Calculated properties

According to PBEsol on HSE06 geometries, a nearest-neighbor Si_Hf–N_i pair in monoclinic hafnium dioxide (charge 0, spin 1/2, about C1 symmetry, nucleus: O with 1 N at 1.33 Å and 2 Hf at 2.14 to 2.15 Å, 1.33 Å from the atom with the most spin) (remark: this charge is never the stable one; the sign means little, as η is near 1) has an electric quadrupole interaction constant eQV_zz/h of O-17 of -10.1 MHz.

According to scalar-relativistic PBE0, the Ba + Pt system (two neutral atoms in free space) (lowest-energy electronic solution found, classical scattering integral over the repulsive part of the pair potential, energy as ECM) (remark: not checked against measurements) has a momentum-transport cross section for collisions at 100 eV of 5.61 Å², a momentum-transport cross section for collisions at 300 eV of 3.82 Å², a momentum-transport cross section for collisions at 1000 eV of 2.27 Å² and a momentum-transport cross section for collisions at 3000 eV of 1.28 Å².

At the HSE06 on r2SCAN geometries level, an O atom (bonded to 2 In and 2 Zn; 2.97 Å from the defect) at interstitial H (charge -1; as H on metal; nearest metals Zn at 1.6 Å, In at 2.3 Å, In at 2.5 Å, Zn at 2.8 Å and In at 3.1 Å) in amorphous In-Zn oxide (In:Zn = 1:2) (remark: such values missed their lab check; a learned potential made the glass; the structure isn't a minimum in HSE06; usually not the lowest form at this charge; includes a lasting rearrangement of the glass) shows a ¹⁷O C_Q of 3.35 MHz.

At the vdW-DF2 level, OH adsorbed on bare Rh(111) (coverage 1.01 per nm², intact) shows a shortest O_ads–Rh_surf bond distance of 2.20 Å.

According to RPBE//rev-vdW-DF2, the reaction Ti(N(CH3)2)3(Cp)* + H* → Ti(N(CH3)2)2(Cp)* + HN(CH3)2* on Al-terminated γ-TiAl(110) (remark: this method puts whole depositions too far uphill) has a ΔE_rxn (species adsorbed separately) of -0.97 eV.

At the HSE06 ΔSCF on r2SCAN geometries level, a nearest-neighbor C_Si–F_O pair in alpha-quartz silicon dioxide (space group P3221, trigonal) (charge -1, atom: Si with 1 F at 1.66 Å, 3 O at 1.66 to 1.74 Å and 1 C at 2.15 Å, 1.1 Å from the defect) (remark: such values missed their lab check; the frozen core may make Si's shifts 10 to 20% too large) shows a binding-energy shift of the Si 2p photoemission peak from its position in the defect-free material of -1.22 eV.

At the r2SCAN level, Pca2_1 ZrO2:(Gd,Ge) with 6.25% Gd and 3.12% Ge on the cation sublattice and 1.56% charge-compensating V_O on the O sublattice (stress-free, single Zr29Gd2GeO63 special quasirandom structure, collective polarization reversal through the nonpolar tetragonal intermediate) (remark: not checked against measurements; probably an upper bound) shows a polarization switching barrier of 29.5 meV per formula unit.

At the HSE06 on r2SCAN geometries level, an O atom (bonded to 4 Zn at 1.92 to 2.07 Å) in InGaZnO4 in the amorphous state (no defects, quench #3) (remark: such values missed their lab check; a learned potential made the glass) shows a ¹⁷O C_Q of -2.02 MHz.

According to optB88-vdW//rev-vdW-DF2, decomposition of adsorbed CNH to adsorbed NH and adsorbed atomic carbon on the Ru(0001) surface (remark: the same calculation in rev-vdW-DF2 missed its lab check) has an activation energy (Ea) relative to the adsorbed reactant state of 1.00 eV.

At the rev-vdW-DF2 level, CH3 adsorbed on Al/Ir-terminated IrAl(110) (simulation cell of 1.02 nm² in the surface plane) (remark: not checked against measurements; the surface itself rearranges; at best metastable in rev-vdW-DF2; a forced packing, past saturation) shows an E_ads per adsorbate at 13.7 nm⁻² (average, negative = bound) of -0.99 eV.

At the PBE0-D3(BJ)//ωB97X-D3(BJ) level, the dissociation of gaseous B(OH2) into B and H2O (remark: not checked against measurements; the neutral has a lower form) shows a bond dissociation energy at 0 K of 0.36 eV.

At the r2SCAN level, substitutional Pb at the Σ5(210)[001] symmetric tilt grain boundary in fcc Cu (uniaxial tensile strain along the GB normal at 0 K with fixed transverse dimensions, one lead atom per 0.14 nm² of GB, bicrystal of 30 sites, 3.6 Å wide at its narrowest, 12 Å between GBs) (remark: not checked against measurements) shows an ideal tensile strength change Δσ_max/σ_max(clean GB) of -52.3 %.

According to scalar-relativistic PBE0, the Na + Si system (two neutral atoms in free space) (state: lowest found, energy reference: free atoms) (remark: not checked against measurements) has an interaction potential at an internuclear distance of 0.8 Å of 94.63 eV, an interaction potential at an internuclear distance of 0.9 Å of 58.73 eV, an interaction potential at an internuclear distance of 1 Å of 38.16 eV, an interaction potential at an internuclear distance of 1.1 Å of 25.91 eV, an interaction potential at an internuclear distance of 1.2 Å of 18.27 eV and an interaction potential at an internuclear distance of 1.3 Å of 13.23 eV.

At the rev-vdW-DF2 with HSE06 band edges level, the Fe_B defect in cubic boron nitride (each chemical potential set to the energy per atom of the pure element) (remark: not checked against measurements) shows a formation energy with the Fermi level at midgap of 7.55 eV and an equilibrium charge state for a mid-gap Fermi level of 0.00 e.

At the HSE06 (partly with r2SCAN force constants) + T-matrix and Boltzmann transport level, the F_P defect in indium(III) phosphide (+2 charge state, F displaced from the lattice site on relaxation, without phonon–carrier scattering) (remark: the same calculation in r2SCAN missed its lab check on dopants that give free carriers; the defect's scattering is probably a little low; rough, as it's largely extrapolated to long waves; rough, as a distortion around the defect is nearly unstable) shows a phononic thermal conductivity at 300 K with 1 × 10²¹ defects per cubic centimetre of 5.48 W/mK.

According to rev-vdW-DF2, W(110) with adsorbed SiF(CH3)2 has a q_ads (Bader) of -0.36 e, a work function shift on adsorption at 1 adsorbate per 1.14 nm² of -0.55 eV and an ω_max of the adsorbate (harmonic) of 3037 cm^-1.

According to PBEsol, rock salt Zn0.67Mg0.33O with Ti on 2.08% of the cation sites and compensating vacancies on 2.08% of the cation sites (stress-free, one quasi-random Zn30Mg16TiO48 cell) (remark: not checked against measurements) has a lattice parameter a of 4.247 Å.

At the r2SCAN level, a nearest-neighbor Al_Ga–H_i pair in gallium(III) nitride (in the q = +1 charge state) (remark: such values missed their lab check, which had only other elements) shows an initial-state EB(defective) − EB(pristine) for Ga 2p, averaged over 2 atoms 2.6 Å from the defect center of 0.43 eV, a ΔEB(Ga 2p) w.r.t. perfect bulk (initial-state approx., 1 atom, 2.8 Å from defect center) of 1.30 eV, an initial-state EB(defective) − EB(pristine) for Ga 2p, averaged over 4 atoms 4.0 Å from the defect center of 0.26 eV, a ΔEB(Ga 2p) w.r.t. perfect bulk (initial-state approx., 1 atom, 4.7 Å from defect center) of 0.53 eV and a ΔEB(Ga 2p) w.r.t. perfect bulk (initial-state approx., 1 atom, 5.3 Å from defect center) of 0.53 eV.

At the transition-state theory on HSE06-D3(BJ)//r2SCAN+rVV10 with a CCSD(T) cluster correction level, the reaction F* + H* → HF(g) (recombinative desorption) at two bonded surface atoms (Si-F and Si-H) on otherwise hydrogen-terminated Si(110) surface (1.25 nm² slab cell) (remark: r2SCAN+rVV10 missed its lab check on barriers; the products lie above the transition state) shows a log k (base 10, s⁻¹), 400 °C of -10.7, a log k (base 10, s⁻¹), 600 °C of -5.2, a log k (base 10, s⁻¹), 800 °C of -1.7 and a log k (base 10, s⁻¹), 1000 °C of 0.7.

According to scalar-relativistic MP2, the Al + Co system (two neutral atoms in free space) (state: lowest found, energy reference: free atoms) (remark: not checked against measurements; less sure, as one determinant describes the pair poorly; far from CCSD(T), as second order isn't enough) has an interaction potential at an internuclear distance of 1.8 Å of -4.132 eV.

At the r2SCAN level, the shifted (110) antiphase boundary in cubic aluminum antimonide (space group F-43m, cubic) (translated along the interface relative to the ideal geometry) (remark: not checked against measurements) shows a fault energy per unit area of 528 mJ/m².

According to ωB97M-V//ωB97X-D3(BJ), the gas-phase dissociative ionization e⁻ + Zr(iPr)Cl3 → ZrCl3⁺ + iPr + 2 e⁻ (remark: not checked against measurements) has a thermochemical threshold at 0 K of 10.54 eV.

At the PBE0-D3(BJ)//ωB97X-D3(BJ) level, the entrance-channel complex of the gas-phase TaBr5 + SiH3N(CH3)2 → Ta(N(CH3)2)Br4 + SiH3Br exchange reaction (spin-zero state) (remark: not checked against measurements) shows a H_rel (298 K, separated reactants as zero) of -68.8 kJ mol⁻¹.

At the LAK + Boltzmann transport with a constant relaxation time level, hexagonal WNiP (space group P-62m, hexagonal) (relaxed using the r2SCAN functional) (remark: the same calculation in r2SCAN missed its lab check on Hall coefficients for a constant mean free path) shows a 295 K ordinary Hall coeff. (low field, B along a, − for electrons, + for holes) of -8.85 ×10⁻¹⁰ m³/C, an initial slope dρ_H/dB of the ordinary Hall resistivity at 295 K for B ∥ c (negative if electron-like) of -9.70 ×10⁻¹⁰ m³/C and a low-field ordinary Hall constant at 295 K, averaged over field directions (positive if hole-like) of -9.14 ×10⁻¹⁰ m³/C.

At the r2SCAN level, a Ga atom (bonded to 5 O; to 4 O without the defect; 2.55 Å from the defect) at an O vacancy holding two H (charge +2; as one H on metal and a hydroxyl; the missing O was bonded to 1 In, 2 Ga and 1 Zn; nearest metals Ga at 1.7 Å, Ga at 2.2 Å, In at 2.4 Å, Zn at 2.5 Å and Zn at 3.6 Å) in amorphous phase of In-Ga-Zn-O with 1:2:1 cation stoichiometry (remark: not checked against measurements; a learned potential made the glass; without the cell's charged background, about 0.2 eV higher per unit of positive charge; with the core hole its sign may differ) shows an initial-state Ga 1s binding energy relative to the average for gallium in the defect-free film of -0.03 eV and a Ga 1s binding energy shift in the initial-state approximation, relative to the same atom without the defect of 0.28 eV.

At the DD-r2SCAN level, Al on Si's site in Si2N2O (space group Cmc21) (net spin 2 μB at charge +1 and 1 μB at charge 0) shows an E(0/+) - E_VBM of 0.89 eV and an E_CBM - E(0/+) of 7.16 eV.

According to RPBE, the Σ7 (321)[-111] symmetric tilt grain boundary in bcc Mo (remark: not checked against measurements) has a work of separation (W_sep) of 3.90 J/m^2.

At the scalar-relativistic LDA level, the Nb + Pt system (two neutral atoms in free space) (lowest-energy electronic solution found, classical scattering integral over the repulsive part of the pair potential, energy as ECM) (remark: not checked against measurements) shows a momentum-transport cross section for collisions at 100 eV of 4.87 Å², a momentum-transport cross section for collisions at 300 eV of 3.31 Å², a momentum-transport cross section for collisions at 1000 eV of 1.97 Å² and a momentum-transport cross section for collisions at 3000 eV of 1.10 Å².

At the r2SCAN+rVV10//rev-vdW-DF2 level, splitting of chemisorbed HCHO into adsorbed CH2 and an oxygen adatom on Si-terminated TaSi2(10-12) (remark: the same calculation in rev-vdW-DF2 missed its lab check; the surface itself rearranges) shows an activation energy (Ea) relative to the adsorbed reactant state of 0.89 eV and a transition-state level on the energy profile, with the gas-phase reactant as zero of -1.30 eV.

At the r2SCAN+rVV10 level, an N atom (bonded to 2 Si and 2 Ti of the surface) of adsorbed atomic N on bare C54-phase TiSi2(001) (adsorbed at a surface density of 0.64 × 10¹⁴ per cm²) (remark: the thin slab distorts; the surface is metastable, as it has a lower form) shows an adsorbate–surface N–Si bond length of 1.75 Å, a shortest N–Ti bond length to the surface of 2.28 Å, a maximum bond length r_max(N–Ti_surf) of 2.48 Å and a height above the topmost non-hydrogen atom of the adsorbate-free surface of 0.8 Å.

At the scalar-relativistic Hartree-Fock level, the Si + Hg system (two neutral atoms in free space) (state: lowest found, energy reference: free atoms) (remark: not checked against measurements) shows an interaction potential at an internuclear distance of 0.6 Å of 909.7 eV, an interaction potential at an internuclear distance of 0.7 Å of 546.5 eV, an interaction potential at an internuclear distance of 0.8 Å of 343.2 eV, an interaction potential at an internuclear distance of 0.9 Å of 216.0 eV, an interaction potential at an internuclear distance of 1 Å of 136.0 eV and an interaction potential at an internuclear distance of 1.1 Å of 86.60 eV.

According to ωB97M(2)//PBE0-D3(BJ), the gas-phase reaction MnCp(CO)2(thf) → MnCp(CO)(thf) + CO (thf: tetrahydrofuran) (remark: this method missed its lab check; far from the other functionals; a ground state's spin is unsure) has a bond dissociation enthalpy (BDE) at 298 K of 346.5 kJ mol⁻¹.